Computed values

Crystal; Symmetry; System; Method; Remark; e²qQ/h for ¹¹B [MHz]; ∫(ρ↑ − ρ↓) dV over the atom's Voronoi cell [electrons]
h-BN; P6_3/mmc, no. 194; pair made of a nitrogen-on-boron antisite defect and a nitrogen-on-boron antisite defect, at the measured lattice, charge -1, spin 1/2, about C1 symmetry, nucleus: B with 3 N at 1.43 to 1.44 Å, 2.43 Å from the atom with the most spin; r2SCAN on HSE06 geometries; a lower, rearranged state exists; 3.60; 0.011